Task: estimate the r2SCAN+rVV10 result for C6H18Cr2N12 in R-3 (+0.8% [1-100] uniaxial strain).
Answer: atomic volume 10.0 A^3/atom

Task: estimate the r2SCAN meta-GGA result for Ag3Ni5 in Fmmm.
Answer: atomic volume 13.1 A^3/atom